DFT results

Bi on Al's site in rhombohedral LaAlO3 (R-3c) (net spin 1 μB at charge +1 and 0 μB at charge 0) was studied in HISS (remark: one charge is never the lowest (negative U); such values missed their lab check), where its emission FWHM at 0 K for electron capture in charge state +1 equals 0.45 eV and its emission FWHM at 0 K for hole capture in charge state 0 equals 0.51 eV.

Within r2SCAN, Si-site Mg complexed with Si-site Mg in 4H-SiC (P6_3mc) (Si h site and Si k site, spin polarization 5 μB at q=+1, 4 μB at q=0, metastable atomic arrangement at q=0) (remark: the spin is unsure; one charge would lose its carrier to a band; such values missed their lab check) is found to have an emission FWHM at 0 K for electron capture in charge state +1 of 0.27 eV.

Within r2SCAN, Ge-site Os in rutile GeO2 (P4_2/mnm) (spin-polarized, total moment 2 μB at charge state 0 and 1 μB at charge state -1) (remark: one charge would lose its carrier to a band; such values missed their lab check) is found to have an emission FWHM at 0 K for hole capture in charge state -1 of 0.56 eV.

As on O's site in wurtzite ZnO (P63mc) (net spin 1 μB at charge 0 and 0 μB at charge -1) was studied in r2SCAN (remark: such values missed their lab check), where its emission FWHM at 0 K for hole capture in charge state -1 equals 0.34 eV.

Sn-site Cr in rutile SnO2 (P4_2/mnm) (spin-polarized, total moment 2 μB at charge state 0 and 3 μB at charge state -1) was studied in HSE06 (remark: such values missed their lab check), where its emission FWHM at 0 K for hole capture in charge state -1 equals 0.56 eV.

An interstitial H atom complexed with the N vacancy in β-Si3N4 (P6_3/m) (N site with 3 Si ligands, mean bond length 1.74 Å, net spin moment 0 μB when the charge is -2 and 1 μB when it is -3) was studied in r2SCAN (remark: such values missed their lab check), where its emission FWHM at 0 K for hole capture in charge state -3 equals 0.62 eV.

The N vacancy complexed with Ga-site Mg in wurtzite GaN (spin-polarized, total moment 1 μB at charge state +1 and 0 μB at charge state 0) was studied in HSE06 (remark: one charge is never the lowest (negative U); such values missed their lab check), where its emission FWHM at 0 K for electron capture in charge state +1 equals 0.42 eV.

Y-site Sb in cubic Y2O3 (Y site with 6 O ligands, mean bond length 2.28 Å, net spin moment 1 μB when the charge is +1 and 0 μB when it is 0) was studied in r2SCAN (remark: one charge is never the lowest (negative U); the host also self-traps holes; such values missed their lab check), where its emission FWHM at 0 K for hole capture in charge state 0 equals 0.51 eV.

An interstitial N atom complexed with Hf-site Ti in baddeleyite-type HfO2 (spin magnetic moments of 1 and 0 μB in charge states -2 and -3, respectively, metastable in charge state -2) was studied in HSE06 (remark: one charge is never the lowest (negative U); the same atoms are lower as another defect; the host also self-traps holes; such values missed their lab check), where its emission FWHM at 0 K for hole capture in charge state -3 equals 0.51 eV.

Within HISS, P on O's site in beta-Ga2O3 (C2/m) (on the O site with 4 Ga neighbours at a mean 2.01 Å, net spin 0 μB at charge +5 and 1 μB at charge +4) (remark: it has rearranged away from the named sites; the same atoms are lower as another defect; one charge is never the lowest (negative U); an unsure charge correction; the host also self-traps holes; such values missed their lab check) is found to have an emission FWHM at 0 K for hole capture in charge state +4 of 0.55 eV.

Within HSE06, Mg-site Ti in cubic MgO (Fm-3m) (spin-polarized, total moment 0 μB at charge state +2 and 1 μB at charge state +1) (remark: such values missed their lab check) is found to have an emission FWHM at 0 K for hole capture in charge state +1 of 0.74 eV.

Within r2SCAN, the Al vacancy complexed with N-site C in wurtzite AlN (P6_3mc) (spin magnetic moments of 1 and 0 μB in charge states +1 and 0, respectively, metastable in charge state +1) (remark: it has rearranged away from the named sites; one charge is never the lowest (negative U); the same atoms are lower as another defect; such values missed their lab check) is found to have an emission FWHM at 0 K for electron capture in charge state +1 of 0.56 eV and an emission FWHM at 0 K for hole capture in charge state 0 of 0.45 eV.